Calculated properties

crystal & space group & method & result \\
\hline
BiTaW2O10 & Amm2 & r²SCAN & effective mass of electrons along the crystallographic a axis 0.30 m₀; electron effective mass along the b axis 0.64 m₀; conduction-band effective mass along c 1.5 m₀ \\
Zn$_{3}$Al$_{2}$SeS$_{5}$ & R3 & r²SCAN & energy above the convex hull 28 meV atom⁻¹; E$_{coh}$ 3.70 eV/atom; mass density 3.48 g/cc \\
Sr4YTi3O12 & Im-3m & r²SCAN & calculated width of the forbidden gap in the insulating spin sub-band 3.06 eV \\
Sr3TiO5 & I4/mcm & HSE & calculated band gap E$_{g}$ 4.6 eV \\
NpI$_{2}$Br$_{2}$ & P2/m & r2SCAN+rVV10 & conduction-band effective mass at 6° from [10$\bar{1}$] 12 m₀; conduction-band effective mass at 8° from [101] 27 m₀; electron effective mass along the b axis 31 m₀ \\
SrPd$_{2}$SnSb & P4/nmm & r²SCAN & width of the hyperbolic frequency range 0.00 eV; average imaginary part of the interband relative permittivity (800–2500 nm) 26 \\
Ba$_{6}$SnTe$_{3}$I$_{2}$ & C2/m & r2SCAN+rVV10 & energy above the convex hull 4 meV atom⁻¹; E$_{coh}$ 4.05 eV/atom; mass density 4.95 g/cc; formation energy per atom including spin-orbit coupling -1.776 eV/atom \\
La$_{3}$Pt$_{2}$B$_{2}$N$_{3}$ & I4/mmm & r²SCAN & single-crystal elastic constant C11 252 GPa; single-crystal elastic constant C12 144 GPa; single-crystal elastic constant C13 95.9 GPa; single-crystal elastic constant C33 326 GPa; single-crystal elastic constant C44 73.9 GPa; single-crystal elastic constant C66 126 GPa \\